At the GGA-PBEsol level, Br4Cl2Li2Sn (#139) shows a formation energy from the elements of -1.05 eV/atom.
According to SevenNet-l3i5 (machine-learned potential), AlCOSc (#166) has a formation energy from the elements of -1.73 eV/atom.